* Fe(110) with an adatom, added Fe atom (originally bonded to 4 Fe) carrying 2 Cl, 1.44 nm² cell: r2SCAN+rVV10 (remark: a state may be metastable) Bader atomic charge of Fe 0.55 e, combined Bader charge of the ligands -1.30 e, outward movement of the Fe atom 0.05 Å, shortest bond distance from the Fe atom to the surface 2.29 Å, number of bonds still linking the Fe atom to the surface 4
* rhombohedral lanthanum aluminate (R-3c), Fe interstitial defect: DFT-r2SCAN Bader charge on Fe for defect charge state q = +3 1.41 e, Bader charge on Fe for defect charge state q = +2 1.13 e, Bader charge on Fe for defect charge state q = +1 0.84 e, Bader charge on Fe for defect charge state q = 0 0.54 e
* PbZrO3 (Pbam), Fe on Zr's site: DFT-r2SCAN Bader charge on Fe for defect charge state q = +3 1.94 e, Bader charge on Fe for defect charge state q = +1 1.95 e, Bader charge on Fe for defect charge state q = 0 1.91 e, Bader charge on Fe for defect charge state q = -1 1.85 e, Bader charge on Fe for defect charge state q = -2 1.44 e, Bader charge on Fe for defect charge state q = -3 1.15 e
* gallium antimonide (GaSb), Fe interstitial defect: r2SCAN+rVV10 Bader charge on Fe for defect charge state q = +1 0.47 e, Bader charge on Fe for defect charge state q = 0 0.30 e